[r²SCAN] non-crystalline In–Ga–Zn oxide with [In]:[Ga]:[Zn] = 2:3:1, Zn atom (bonded to 5 O at 1.99 to 2.12 Å), quenched, defect-free, sample ID 3 (remark: such values missed their lab check; a learned potential made the glass): quadrupole coupling C_Q of ⁶⁷Zn = 20.7 MHz, field-gradient asymmetry η = 0.47
[r²SCAN] a-In-Zn-O (cation ratio In:Zn = 1:5), Zn atom (bonded to 5 O; 3.72 Å from the defect) at interstitial H (charge -1; as H on metal; nearest metals Zn at 1.6 Å, Zn at 1.8 Å, Zn at 2.2 Å, Zn at 3.3 Å and Zn at 3.3 Å) (remark: such values missed their lab check; a learned potential made the glass; usually not the lowest form at this charge; includes a lasting rearrangement of the glass): quadrupole coupling C_Q of ⁶⁷Zn = 9.9 MHz, field-gradient asymmetry η = 0.50
[r²SCAN] a-In-Zn-O (cation ratio In:Zn = 1:2), Zn atom (bonded to 5 O at 2.00 to 2.22 Å), quenched, defect-free, sample ID 7 (remark: such values missed their lab check; a learned potential made the glass): quadrupole coupling C_Q of ⁶⁷Zn = 10.5 MHz, field-gradient asymmetry η = 0.22
[LAK on r2SCAN geometries] non-crystalline In–Ga–Zn oxide with [In]:[Ga]:[Zn] = 3:2:1, Zn atom (bonded to 4 O; 2.44 Å from the defect) at interstitial H (charge +1; as a hydroxyl; nearest metals Ga at 2.4 Å, Zn at 2.4 Å, Zn at 2.6 Å, In at 2.6 Å and In at 2.7 Å) (remark: such values missed their lab check; a learned potential made the glass; the sign means little, as η is near 1): quadrupole coupling C_Q of ⁶⁷Zn = -25.7 MHz